We ran MACE-MPA-0+D3(BJ) (machine-learned potential) on Y$_{2}$Sc$_{4}$InN$_{7}$ [I4mm, tetragonal] (+0.75% shear strain between [100] and [001]) and found that its elastic strain energy is 0.305 meV per atom and its shear stress is 1.047 GPa.
We ran SevenNet-l3i5 (machine-learned potential) on Sr2AsF [P4/mmm] (-2% biaxial strain in the (001) plane) and found that its min. optical phonon freq. at Γ (imag. as negative) is 33.19 1/cm.
We ran optB88-vdW on CoCuInSb [Pmn2$_{1}$, orthorhombic] and found that its density of states N(E) averaged over approximately E$_{F}$ ± 0.2 eV is 0.651 states/eV per atom.
We ran PBE+D2 on LiAsSe$_{2}$ [C2/m, monoclinic] (remark: doubtful: the gap is so narrow that the bands may be inverted) and found that its average electron effective mass is 0.09 m₀.